Simulation summary

Si2.875Fe0.125N4 [P6_3/m], configurationally random alloy by r2SCAN meta-GGA => average sphere-integrated spin moment magnitude per Fe atom 2.92 μ_B
Ba4Ti3O10(001) [I4/mmm], BaO-terminated, with TiO2 beneath by r2SCAN meta-GGA => average surface stress (f_xx + f_yy)/2 (positive in tension) 1.0 N/m
Sc6P3Se2S [C2/m], V_{Se}^0 defect, Se-rich by r2SCAN meta-GGA => unrelaxed formation energy E_f 4.22 eV, ΔM_net 0.0 μ_B
ScRe2O6(001) [P2_1/c], O-terminated, with O and Re beneath by r2SCAN meta-GGA => vacuum work function 4.4 eV
Ba2SrAs4 [Fdd2], Si_{As} defect, site 16b at 0.08 0 0.01, in the growth that favours it most by r2SCAN+rVV10 with HSE06 band edges => formation energy (charge +1, Fermi level at VBM) 1.34 eV, formation energy (charge 0, Fermi level at VBM) 1.63 eV, formation energy (charge -1, Fermi level at VBM) 2.38 eV
CdGa4As4Se(11-20) [R3m], CdGa4As4Se-terminated, with CdGa4As4Se beneath by r2SCAN meta-GGA => average surface stress (f_xx + f_yy)/2 (positive in tension) 0.7 N/m
YSc2AlC(101) [P4/mmm], YSc-terminated, with ScAlC beneath and, on the other side, ScAlC-terminated, with YSc beneath by r2SCAN meta-GGA => average surface energy 2.02 J/m^2, mean tensile surface stress τ (in-plane average) 1.1 N/m
Ti7NbN8 [Fm-3m], dilute O_{N} defect by r2SCAN meta-GGA => ΔH_sol at saturation 0.27 eV, volume difference relative to the pure host 1.0 Å³ per solute atom